* molybdenum at the (10-12)[1-210] symmetric tilt grain boundary in hcp ruthenium, solute swapped for a Ru atom 2.9 Å from the plane of the boundary, one per 0.69 nm² of boundary area: r²SCAN (remark: this method missed its lab check) solute segregation energy, referenced to a substitutional site in bulk Ru (negative values favour segregation) -0.11 eV